Simulation summary

| Crystal | Symmetry | Case | Functional | Remark | Result |
|---|---|---|---|---|---|
| In2Ga2S3Se | P3m1 | at 4.5 GPa | PET-MAD-S 1.6+D3(BJ) (machine-learned potential) | without LO-TO splitting | top zone-centre optical mode 353 cm^-1 |
| In4AlPSb4 | R3m | - | SevenNet-l3i5 (machine-learned potential) | - | formation energy per atom -0.1 eV/atom |